First-principles data

Q: What does rev-vdW-DF2//r2SCAN+rVV10 give for the reaction RuCpEt(CO)2 → Ru(C5H5)Et(CO)* + CO* (RuCpEt(CO)2 = dicarbonyl(cyclopentadienyl)(ethyl)ruthenium) at a full inhibitor layer of bis(dimethylamino)dimethylsilane (bound by SiMe2(NMe2)2 → SiC4H12N* + C2H6N*; 1.1 per nm²) on bare TiN(100) (1.78 nm² cell) (remark: not checked against measurements; its electronic state is in doubt)?
A: The reaction energy (from the separated reactants to the adsorbed products) is 0.59 eV.

Q: What does rev-vdW-DF2//r2SCAN+rVV10 give for the reaction [C4H9S]* + Ru(tmm)(CO)3 → [C4H9S]Ru(tmm)(CO)2* + CO (Ru(tmm)(CO)3 = tricarbonyl(trimethylenemethane)ruthenium) at a full inhibitor layer of butanethiol (bound by BuSH → C4H9S* + H*; 0.8 per nm²) on bare noncrystalline HfO2 (1.19 nm² surface unit cell) (remark: not checked against measurements; one patch of a glass that a learned potential made)?
A: The reaction energy (from the separated reactants to the adsorbed products) is -0.18 eV and the reaction energy (from the separated reactants to the separated products) is 0.04 eV.

Q: What does optB88-vdW//r2SCAN+rVV10 give for the reaction MoO2Cl2 → MoO2Cl* + Cl* at a full inhibitor layer of aniline (bound by aniline → C6H6N* + ½ H2; 4.0 per nm²) on (0001) face of ruthenium with atomic oxygen adsorbed in one of every four hcp hollows (2×2 periodicity) (1.76 nm² surface unit cell) (remark: not checked against measurements; the inhibitors move aside, over an unknown barrier)?
A: The reaction energy (from the separated reactants to the adsorbed products) is 0.24 eV.

Task: estimate the r2SCAN+rVV10 result for the reaction [C8H18O3P]* + HfCl4 → Cl* + [C8H18O3P]HfCl3* at a full inhibitor layer of octylphosphonic acid (bound by OctPO3H2 → PC8H18O3* + ½ H2; 5.4 per nm²) on bare Cu(111) slab (1.48 nm² surface unit cell) (remark: not checked against measurements).
Answer: reaction energy (from the separated reactants to the adsorbed products) 0.88 eV